Simulation summary

## CeIr<sub>2</sub>B<sub>2</sub>C [I4/mmm, tetragonal]
r2SCAN meta-GGA results
magnitude of the B quadrupole coupling constant: 1.14 MHz
frequency of the uppermost B NQR line: 0.568 MHz
electric field gradient V<sub>zz</sub> at C: -2.57 ×10²¹ V/m²
C quadrupolar asymmetry parameter η<sub>Q</sub>: 0.03

## CaIrAsO6 [P-31c]
r2SCAN meta-GGA results
magnitude of the Ir quadrupole coupling constant: 446 MHz
frequency of the uppermost Ir NQR line: 223 MHz

## WMnCoIr [Pmmm, orthorhombic]
r2SCAN meta-GGA results
magnitude of the Ir quadrupole coupling constant: 161 MHz
frequency of the uppermost Ir NQR line: 87.1 MHz

## SrIrAl<sub>6</sub> [P4/mmm, tetragonal]
r2SCAN meta-GGA results
magnitude of the Ir quadrupole coupling constant: 170 MHz
frequency of the uppermost Ir NQR line: 84.8 MHz

## La<sub>6</sub>CoIrPt<sub>2</sub> [R3, rhombohedral]
r2SCAN meta-GGA results
magnitude of the Ir quadrupole coupling constant: 4.96 MHz
frequency of the uppermost Ir NQR line: 2.48 MHz

## MgPd2PtB [P4/mmm]
r2SCAN meta-GGA results
magnitude of the Pd quadrupole coupling constant: 37.5 MHz
electric field gradient V<sub>zz</sub> at Pt: -14.1 ×10²¹ V/m²
Pt quadrupolar asymmetry parameter η<sub>Q</sub>: 0.00

## Nb2Au2Al [Cmmm]
r2SCAN meta-GGA results
magnitude of the Au quadrupole coupling constant: 299 MHz
frequency of the uppermost Au NQR line: 157 MHz

## EuPtAl<sub>2</sub>Ge [I4mm, tetragonal]
r2SCAN meta-GGA results
magnitude of the Ge quadrupole coupling constant: 2.56 MHz
frequency of the uppermost Ge NQR line: 0.425 MHz

## La<sub>8</sub>CuAu<sub>2</sub> [C2/m, monoclinic]
r2SCAN meta-GGA results
magnitude of the Au quadrupole coupling constant: 282 MHz
frequency of the uppermost Au NQR line: 143 MHz

## CoIrAs<sub>6</sub> [C2/m, monoclinic]
r2SCAN meta-GGA results
magnitude of the Ir quadrupole coupling constant: 72.0 MHz
frequency of the uppermost Ir NQR line: 38.3 MHz

## K<sub>3</sub>Na<sub>2</sub>IrO<sub>6</sub> [C2/m, monoclinic]
r2SCAN meta-GGA results
magnitude of the Ir quadrupole coupling constant: 115 MHz
frequency of the uppermost Ir NQR line: 62.8 MHz

## YPtAu<sub>2</sub> [Cmcm, orthorhombic]
r2SCAN meta-GGA results
magnitude of the Au quadrupole coupling constant: 134 MHz
frequency of the uppermost Au NQR line: 72.0 MHz

## CrIrP [Pnma, orthorhombic]
r2SCAN meta-GGA results
magnitude of the Ir quadrupole coupling constant: 186 MHz
frequency of the uppermost Ir NQR line: 104 MHz

## Cu<sub>2</sub>HgSiS<sub>4</sub> [I-42m, tetragonal]
r2SCAN meta-GGA results
magnitude of the Hg quadrupole coupling constant: 155 MHz
frequency of the uppermost Hg NQR line: 77.3 MHz

## ScAuGe [Pnma]
r2SCAN meta-GGA results
magnitude of the Au quadrupole coupling constant: 114 MHz
frequency of the uppermost Au NQR line: 59.4 MHz

## Ca<sub>2</sub>Ir<sub>3</sub>AuGe<sub>4</sub> [P-4m2, tetragonal]
r2SCAN meta-GGA results
magnitude of the Au quadrupole coupling constant: 200 MHz
frequency of the uppermost Au NQR line: 99.8 MHz